{"formula": "trigonal MgPb2Se3", "sg": "P-3m1, trigonal", "case": "neutral vacant Mg site, 48-atom cell, from the pure elements", "xc": "r2SCAN", "E_form [eV]": 3.7}
{"formula": "tetragonal Y4ScCu5(110) surface", "sg": "P4/mmm, tetragonal", "case": "4.8 Å film", "xc": "r2SCAN", "surface formation energy [J/m^2]": 1.2}
{"formula": "Ca2Sc2Sb2P", "sg": "I4/mmm", "case": "(100) surface, 4.8 Å film", "xc": "SG4", "workfunction [eV]": 2.9}
{"formula": "In2Ga3P4As", "sg": "Cm", "xc": "LDA", "remark": "doubtful: it includes the strain energy of another functional's geometry", "heat of formation [eV per atom]": -0.3}
{"formula": "cubic RhNiZn2", "sg": "Fm-3m, cubic", "case": "neutral vacant Zn site, 32-atom cell, from the pure elements", "xc": "OFR2", "remark": "doubtful: it includes the strain energy of another functional's geometry", "E_form [eV]": 2.6}
{"formula": "hexagonal Ru2B3", "sg": "P6_3/mmc, hexagonal", "case": "substitutional Cl impurity at the B site (6-fold site), 1 in 24", "xc": "PBEsol+DMFT", "maximum dynamically screened moment of a d shell in the paramagnetic state [μB]": 0.129, "largest equal-time local magnetic moment of any d shell [μB]": 1.525}
{"formula": "monoclinic YInGaN3(001) surface", "sg": "P2_1, monoclinic", "case": "10.6 Å film", "xc": "SCAN+rVV10", "ionization potential (IP) [eV]": 3.9}
{"formula": "Ca2MnI6", "case": "sheet", "xc": "LDA", "electron affinity (EA) [eV]": 4.1}
{"formula": "Pt2Si", "sg": "I4/mmm", "case": "Sn substituting for Pt, 1 in 16", "xc": "r²SCAN+rVV10", "average DOS within approximately ±0.4 eV of the Fermi level [states/eV per atom]": 0.351}
{"formula": "orthorhombic Pt3Si", "sg": "Pnma, orthorhombic", "case": "substitutional Ga impurity at the Si site, 1 in 8", "xc": "PET-OMAD-S (machine-learned potential)", "substitution energy E_sub [eV]": 0.4}
{"formula": "orthorhombic Hf4Mn3Ir", "sg": "Pmmm, orthorhombic", "xc": "PBEsol", "polycrystalline P-wave velocity [km s⁻¹]": 4.526, "v_t (polycrystal) [km s⁻¹]": 2.341, "Debye temperature from elastic wave velocities [K]": 311.8}
{"formula": "tetragonal Ta3Cu2", "sg": "I4/mmm, tetragonal", "case": "neutral vacant Ta site (9-fold site), 25-atom cell, Cu-rich", "xc": "r2SCAN", "E_form [eV]": 2.9}
{"formula": "rhombohedral Ga3Al2P3Sb2(11-20) surface", "sg": "R3m, rhombohedral", "case": "6.1 Å film", "xc": "HSE06", "calculated VBM–CBM gap [eV]": 0.8}
{"formula": "Cs3K3H4F2", "sg": "C2", "xc": "PET-MAD-S 1.6 (machine-learned potential)", "remark": "doubtful: the cell and its end members may not have kept one structure", "enthalpy of mixing ΔH_mix from the Immm end members K3H2F and Cs3H2F [meV/atom]": 22.51}
{"formula": "Pt8In", "sg": "I4/mmm", "case": "(100) surface, 4.2 Å film", "xc": "MACE-MPA-0 (machine-learned potential)", "surface formation energy [J/m^2]": 1.9}
{"formula": "monoclinic Mg2Au2Ag3(100) surface", "sg": "C2/m, monoclinic", "case": "13.2 Å film", "xc": "PET-OMAD-S (machine-learned potential)", "surface formation energy [J/m^2]": 1.2}
{"formula": "tetragonal TiW2CrN2(110) surface", "sg": "P4mm, tetragonal", "case": "8.4 Å film", "xc": "GAM", "workfunction [eV]": 3.8}
{"formula": "monoclinic MnCu4Sn", "sg": "Cm, monoclinic", "case": "neutral O in an interstitial position, 36-atom cell, from the pure elements", "xc": "r2SCAN", "E_form [eV]": -0.6}
{"formula": "hexagonal Mg4Ir2GeSi(11-20) surface", "sg": "P-6m2, hexagonal", "case": "10.5 Å film", "xc": "r2SCAN", "average nearest-neighbor distance [Å]": 2.582, "height difference between the highest and lowest nuclei in the film [Å]": 8.735, "smallest interatomic separation [Å]": 2.276}
{"formula": "monoclinic Ti3VSi8", "sg": "C2, monoclinic", "case": "substitutional Al impurity at the Si site (site 5 of 6), 1 in 24", "xc": "HISS", "average DOS within approximately ±0.4 eV of the Fermi level [states/eV per atom]": 0.198}
{"formula": "cubic Co11Pb4Si", "sg": "Pm-3m, cubic", "xc": "LDA", "heat of formation [eV per atom]": 0.4}
{"formula": "rhombohedral SrCa8Sb6", "sg": "R-3, rhombohedral", "case": "neutral Ar in an interstitial position, 30-atom cell, from the pure elements", "xc": "PET-OMat-S (machine-learned potential)", "E_form [eV]": 0.5}
{"formula": "monoclinic TaTi2SnS8", "sg": "C2/m, monoclinic", "xc": "r²SCAN+D3(BJ)", "average DOS within approximately ±0.4 eV of the Fermi level [states/eV per atom]": 0.360}
{"formula": "tetragonal BaIr4Ge6", "sg": "I-42m, tetragonal", "case": "neutral vacant Ge site (site 1 of 2), 33-atom cell, from the pure elements", "xc": "r²SCAN+SOC", "remark": "doubtful: it includes the strain energy of another functional's geometry", "E_form [eV]": 0.9}
{"formula": "vacancy-ordered double perovskite potassium hexachlorotitanate", "case": "neutral Cu in an interstitial position, 36-atom cell, from the pure elements", "xc": "r2SCAN", "E_form [eV]": 1.0}
{"formula": "monoclinic Ge8Se5S3", "sg": "Cm, monoclinic", "xc": "r²SCAN+rVV10", "theoretical density [g cm⁻³]": 4.388, "average nearest-neighbor distance [Å]": 2.465, "lattice parameter a [Å]": 12.41, "b [Å]": 7.174, "lattice parameter c [Å]": 9.113, "interaxial angle β in the conventional cell [°]": 90.09}
{"formula": "orthorhombic GeGa2O4", "sg": "Ama2, orthorhombic", "case": "substitutional F impurity at the O site (site 1 of 3), 1 in 24", "xc": "HSE06", "calculated maximum gap around the Fermi energy [eV]": 4.125, "calculated E_LUMO − E_HOMO [eV]": 0.000}
{"formula": "orthorhombic CaIrIn4(001) surface", "sg": "Pmma, orthorhombic", "case": "14.9 Å film", "xc": "LDA", "workfunction [eV]": 3.2}
{"formula": "rhombohedral Co2CuSn4(10-11) surface", "sg": "R-3m, rhombohedral", "case": "10.5 Å film", "xc": "HSE06", "average DOS within approximately ±0.2 eV of the Fermi level [states/eV per atom]": 0.576}
{"formula": "YGaI4", "sg": "C2/m", "case": "sheet, 3 layers", "xc": "rVV10", "ionization potential (IP) [eV]": 5.4}
{"formula": "triclinic MoReSn2S8", "sg": "P1, triclinic", "case": "substitutional Ge impurity at the Sn site (site 1 of 2), 1 in 6", "xc": "optB88-vdW", "average DOS within approximately ±0.4 eV of the Fermi level [states/eV per atom]": 0.316}
{"formula": "rhombohedral CdZn3Se3Te", "sg": "R3m, rhombohedral", "case": "neutral Zn-on-Te antisite defect, 32-atom cell, from the pure elements", "xc": "r²SCAN+D4", "E_form [eV]": 3.9}